GGA-PBEsol run on indium silver copper chloride (In2AgCuCl8) (space group P-4, No. 81) finished: effective mass of electrons = 0.46 m_0